Calculated properties

crystal  space group  system  method  remark  result
transfer of the CH3C(O)CC(CH3)O ligand from adsorbed Mo(CH3C(O)CC(CH3)O) to the Mo(110) surface, giving Mo* and CH3C(O)CC(CH3)O*  -  -  rev-vdW-DF2  this method puts whole depositions too far uphill  ΔE_rxn (species adsorbed separately) -0.32 eV
m-HfO2  -  iron hopping between interstitial positions, path: the lowest for long-range travel, charge +3  HSE06  a change of spin could lower the barrier; a rival form or path lies close; not checked against measurements  pressure derivative of the migration barrier, dE_m/dP 7.2 Å³
Al3Sc  Pm-3m  Mg on Sc's site  optB86b-vdW on r2SCAN geometries  not checked against measurements  E_sol(Mg), μ_Mg = E_bulk(Mg), μ_Sc = E_bulk(Sc) 2.23 eV
melt-quenched amorphous InGaZnO4 (quench rate 3 K/ps)  -  Ga atom (bonded to 4 O at 1.83 to 1.89 Å), defect-free, quenched sample 5  r2SCAN  such values missed their lab check; a learned potential made the glass  quadrupole interaction constant C_Q of the ⁷¹Ga nucleus -15.8 MHz; quadrupole asymmetry parameter η 0.83
clean ruthenium (0001) surface  -  reaction Ru(tmm)(CO)3 → C7H5O3Ru* + H* (by C-H scission; Ru(tmm)(CO)3 = tricarbonyl(trimethylenemethane)ruthenium) at a full inhibitor layer of ethanol (bound by EtOH → C2H5O* + ½ H2; 5.7 per nm²), 1.57 nm² cell, gas at 10 Pa  transition-state theory on r2SCAN+rVV10  not checked against measurements; an unconfirmed saddle; the inhibitors move aside, over an unknown barrier; with estimated vibrations  E_a(from adsorbed state, 250 °C) in the Arrhenius rate law 1.04 eV; log10 of the attempt frequency for reaction from the adsorbed state in s⁻¹ at 250 °C 12.5; common logarithm of the forward reaction rate coefficient (per second, from the adsorbed state) at 250 °C 2.5; base-10 logarithm of the reverse rate coefficient in s⁻¹ at 250 °C 6.1; log10 of the reaction probability at 250 °C -11.6
Si  -  carbon-gold pair (C_Si–Au_Si), charge 0, spin 1/2, about Cs symmetry, nucleus: Si with 4 Si at 2.36 Å, 3.87 Å from the atom with the most spin  r2SCAN on HSE06 geometries  the isotropic part lacks core polarization  Fermi-contact hyperfine coupling a for silicon-29 -16.7 MHz; A_dip(²⁹Si) (A∥ = A_iso + 2A_dip) -3.31 MHz
GaN  -  vacancy-germanium pair (V_Ga–Ge_Ga), charge -1, spin 1/2, about Cs symmetry, nucleus: N with 4 Ga at 1.94 to 1.98 Å, 2.97 Å from the atom with the most spin, mean of 2 alike  HSE06  -  principal component of A(¹⁴N) with the smallest absolute value 2.70 MHz; intermediate-magnitude principal value of the ¹⁴N hyperfine tensor 2.73 MHz; principal ¹⁴N hyperfine coupling constant of largest magnitude 8.92 MHz; core spin-polarisation contribution to the ¹⁴N Fermi contact term -1.92 MHz
CCHCHCHCHC + O → CCHCHCCHC + OH reaction with all species adsorbed on Rh(111)  -  -  RPBE//rev-vdW-DF2  not checked against measurements  ΔE_rxn (species adsorbed separately) 0.59 eV
AlLa  Cmcm, #63  r2SCAN structure, axes c < b < a  LAK  -  G/A (ballistic) across (111) 0.216 ×10¹⁵ S/m²
[Ga(C2H4NO2)(H2O)4]2+ cation in aqueous media  -  octahedral, singlet, ligand bound by 1 O on N and 1 carbonyl O, protonated at amide N; ligand, in any protonation state: acetohydroxamate  ωB97M-V/SMD//B3LYP-D4 with no outer waters  -  Wiberg bond order from Ga to the ligand's O on N 0.53; Wiberg bond order from Ga to the ligand's carbonyl O 0.45; Ga–O_w Wiberg bond index (min) 0.36; maximum Ga–OH₂ Wiberg bond index 0.39
adsorbate-free Al(111)  -  C atom (in C2H6In; bonded to 3 H and In; one of 2 alike) of reacted InMe3 (split into C2H6In (on Al) and CH3 (on Al)), coverage 0.91 per nm²  r2SCAN+rVV10  other products may be lower  bond distance R(C–H) 1.09 Å; bond distance R(C–In) 2.19 Å; height h above the top non-H atom of the adsorbate-free slab 3.7 Å
H3PO4 + Si(OH)3(OAs(OH)2) → Si(OH)3(OP(O)(OH)2) + As(OH)3 (aqueous phase)  -  undissociated molecules at 1 mol/L in pure water, no explicit solvent  PBE0-D3(BJ)/SMD//B3LYP-D4  checked against only a few measurements  free energy of reaction ΔG_r (T = 25 °C) -0.9 kJ/mol
CCH2CH2C* dissociation to CCH2CHC* + H* at the (211) surface of iridium  -  -  optB88-vdW//rev-vdW-DF2  the same calculation in rev-vdW-DF2 missed its lab check  reaction barrier measured from the adsorbed reactant 1.06 eV
model SiOCH: methylated a-SiO2, 2.8 Si-CH3 nm⁻², 1.4 OH nm⁻²  -  HfCl4 adsorbed, 1.45 nm² cell  r2SCAN+rVV10  one patch of a glass that a learned potential made; the slab may have a lower form  shortest hafnium–oxygen distance, from the molecule to the surface 2.38 Å; shortest chlorine–hydrogen distance, from the molecule to the surface 2.38 Å; relative lengthening of the molecule's most elongated Hf-Cl bond upon adsorption 6 %; adsorbate net charge from Bader analysis -0.06 e
gaseous Se(vinyl)Cl⁺  -  doublet, cation of: chloro(vinyl)selenium  ωB97X-D3(BJ)  -  distance between the central Se atom and a coordinating C atom 1.838 Å; R_Se–Cl 2.078 Å; θ(C–Se–Cl) 101 °
theta-Al2O3  -  aluminum-site vacancy, charge +2, spin 3/2, on the Al site with 4 O at a mean 1.77 Å, about C1 symmetry, nucleus: O with 1 O at 1.32 Å and 1 Al at 2.16 Å, 6.36 Å from the atom with the most spin  HSE06  a lower, rearranged state exists; the state is in doubt; the ground state is unsure  isotropic hyperfine parameter a for ¹⁷O -18.9 MHz; electron–nuclear dipolar coupling constant T for ¹⁷O (A∥ = A_iso + 2T) -36.1 MHz; eQV_zz/h at the ¹⁷O nucleus 17.2 MHz; η 0.70; local spin population from Voronoi analysis 0.633 electrons; integrated s spin density inside the atomic PAW sphere 0.011 electrons